Calculated properties

A P atom (in HP; bonded to H, and to 2 Ru of the surface) of reacted PH3 (split into HP (on Ru) and 2 × H (on Ru)) on clean RuAl(110) (adsorbate coverage of 1.00 per nm²) was studied in r2SCAN+rVV10 (remark: other products may be lower), where its phosphorus–hydrogen bond length equals 1.43 Å, its P(adsorbate)-Ru(surface) bond distance equals 2.20 Å and its height above the topmost non-hydrogen atom of the adsorbate-free surface equals 1.7 Å.

A H–P defect pair (H_i–P_Si) in alpha-quartz silica (q = 0, point group C1) was studied in r²SCAN, where its P–H bond length at the defect equals 1.402 Å and its total spin moment m_spin equals 0 μ_B.

A P atom (bonded to 3 H, and to Ru of the surface) of intact adsorbed PH3 on bare Ru(0001) surface (adsorbate coverage of 0.99 per nm²) was studied in r2SCAN+rVV10 (remark: at best metastable, as a reacted form is lower), where its phosphorus–hydrogen bond length equals 1.41 Å, its P(adsorbate)-Ru(surface) bond distance equals 2.28 Å and its height above the topmost non-hydrogen atom of the adsorbate-free surface equals 2.4 Å.